Computed values

| Compound | Symmetry | Method | Remark | Result |
|---|---|---|---|---|
| F3 O1 Os1 | Cmcm | r2SCAN+D3(BJ) | doubtful | a-axis length 8.056 angstrom |
| Mo3 Nb1 Ta2 | P4/mmm | DFT-PBEsol | - | bulk modulus B 243 GPa |